Computed values

compound  symmetry  theory  result
Na3PtSc3O8  R-3m  r²SCAN  energy of formation -2.63 eV/atom
Cs₂ZrP₂O₈  No. 164  r²SCAN  bulk modulus 55 GPa
SnMnCdCl₆  No. 163  r²SCAN+U+rVV10 shifted to the HSE06 gap  refractive index at 589 nm (across c) 2.07; refractive index at 589 nm (along c) 2.06
Ga₆TaHf  No. 123  r²SCAN  shear modulus 94.5 GPa; Young's modulus 227 GPa; Poisson ratio 0.20; density 10 g/cm³; hydrostatic bulk modulus 128 GPa; universal anisotropy index 0.21
Y5ZrZn4  P4/mmm  r²SCAN  log moment slope with log volume 2.13; hydrostatic bulk modulus 62.5 GPa
VBaSe₃  No. 36  HSE  calculated band gap 0.17 eV
P₃TeO₉  No. 9  r²SCAN  energy of formation -1.89 eV/atom
Sn₂AgAs₃  No. 9  r²SCAN+rVV10  mean Bader charge (Ag) 0.10 e; mean Bader charge (Sn) 0.79 e; mean Bader charge (As) -0.56 e
BiSn₂Mg₂  No. 11  r²SCAN+rVV10  interband ε2 (0.5 eV) 136; interband ε2 (0.75 eV) 90; interband ε2 (1 eV) 46; interband ε2 (1.25 eV) 24; interband ε2 (1.5 eV) 15; interband ε2 (2 eV) 7.7
MoSrN₃  No. 1  r²SCAN+SOC  valence spin splitting 15 meV; conduction spin splitting 6 meV; conduction spin splitting coefficient α 0.16 eV Å
Ba2MnPaS5  Cmc21  r²SCAN+rVV10  energy of formation -2.02 eV/atom
SnHgPb₂Br₈  No. 10  r²SCAN+rVV10  energy above hull 60 meV/atom; cohesive energy 2.67 eV/atom; density 5.58 g/cm³; formation energy with spin-orbit coupling -0.758 eV/atom